r²SCAN predicts that a (130)-oriented surface of Sc-Ir-Ga compound Sc5Ir2Ga5 [Immm, orthorhombic] has an E_surf of 1.31 J m⁻².

r²SCAN gives a (100)-oriented surface of platinum bismuth antimonide (Pt2Bi3Sb) [P2_1, monoclinic] an E_surf of 0.59 J m⁻².

r2SCAN+rVV10 gives the (001) surface of PbAu2F8 [P-1] an E_surf of 0.37 J m⁻².

r2SCAN+rVV10 predicts that thallium tin selenide (TlSn2Se3) [P-3m1, trigonal] has a current spin polarization P (majority minus minority) of 0.00 %, a root-mean-square Fermi speed ⟨v_F²⟩^(1/2) of 5.01 10⁵ m/s, a minimum plasma frequency over all directions of 3.52 eV, a ρλ product of 19.7 10⁻¹⁶ Ω m², a ρλ along the best axis of 18.2 10⁻¹⁶ Ω m² and a ρλ figure of merit along the least favorable axis of 20.6 10⁻¹⁶ Ω m².

HSE predicts that rubidium scandium tin oxide (RbScSnO4) [C2/m, monoclinic] has a formation enthalpy of -2.38 eV per atom.

r²SCAN gives gamma-TiH [P42/mmc] a r2SCAN resistivity of a square wire of width 8 nm at 300 K, including any spin-orbit correction of 22.2 μΩ·cm, a r2SCAN Drude scattering time τ of electrons at 300 K, including any SOC correction of 14.8 fs, a phonon-limited electrical resistivity at 77 K from the Ziman formula of 3.57 μΩ·cm, an ωp (r2SCAN + SOC correction, if any) of 3.27 eV, a phonon-limited TCR at 300 K (r2SCAN, including any SOC correction) of 0.381 % per K and a r2SCAN electrical resistivity anisotropy ratio (max/min, including any SOC correction) of 3.26.

r2SCAN+rVV10 predicts that Sc2TeI2 [R-3m] has an ωp,a of 3.61 eV, an ωp,b of 3.61 eV, a c-axis plasma frequency of 0.48 eV and a largest principal value of the plasma frequency tensor of 3.61 eV.

r²SCAN gives potassium sodium aluminum phosphide (K2NaAlP2) [Ibam, orthorhombic] a κL along the highest-κ direction at 300 K (r2SCAN, BTE) of 3.84 W/(m·K) and a relative increase in r²SCAN κ_lat at T = 300 K on removing phonon-isotope scattering of 0.37 %.

r2SCAN+DMFT at 600 K with no U on the anions, paramagnetic, at long wavelengths predicts that strontium vanadium oxide (SrV4O9) [P4/n, tetragonal] has a static electronic refractive index (DFT+DMFT) of 2.12.

r²SCAN predicts that LiCa3In [Cmcm] has a spectral bandwidth of optical hyperbolicity of 0.00 eV, a C*ab of 18, a color coordinate L* of 77.3, a color coordinate a* of 8, a color coordinate b* of 16 and a plasma energy (minimum over polarisation directions) of 2.68 eV.

r²SCAN gives Sc6As5Se [C2/m, monoclinic] a calculated VBM–CBM gap of 0.00 eV.

Experimentally, TiSi2 (Fddd) has a work function of 3.95 eV. r²SCAN predicts that a (011)-oriented surface of C54-titanium disilicide has a work function of 4.95 eV.

r2SCAN+rVV10 gives Pr3SbO3 [C2/m, monoclinic] a shear elastic modulus of 39 GPa and a modulus of elasticity of 103 GPa.

r2SCAN+rVV10 predicts that a (0001)-oriented surface of magnesium aluminum selenide (Mg3Al2Se6) [R-3m, rhombohedral] has an E_surf of 0.12 J m⁻².

r²SCAN predicts that beryllium rhodium oxide (BeRh2O4) [Pnma, orthorhombic] has a formation enthalpy of -1.51 eV per atom.

r²SCAN predicts that the Tm-U-Ru compound Tm5URu6 [Immm, orthorhombic] has a V/N of 18.5 Å³/atom.